Simulation summary

K2NbTe3O12 (space group R-3m, no. 166) by r²SCAN => DOS(EF) (with SOC) 0.17 per eV per atom
Y6AuSe5 (space group C2/m, no. 12) by r²SCAN => DOS(EF) (with SOC) 0.29 per eV per atom
SrIrGa2 (space group P6_3/mmc, no. 194) by r²SCAN => DOS(EF) (with SOC) 0.53 per eV per atom
Ag4Au4In3 (space group Immm) by r²SCAN => DOS(EF) (with SOC) 0.30 per eV per atom